Computed values

A two-dimensional crystal of NaH3O2 [Pbca, #61] (1 ML) was studied in HISS, where its calculated minimum direct band gap equals 6.667 eV.
A Mn-for-Ti substitution (site 1 of 2) in InZnTi4O2 [P-6m2, #187] (1/16 substitution) was studied in r2SCAN meta-GGA, where its unit-cell parameter a equals 3.019 Å, its c-axis length equals 13.80 Å, its doped-site bond distance d_avg, averaged over the 3 nearest neighbours equals 2.256 Å and its volumetric strain based on volume per atom equals 0.323 %.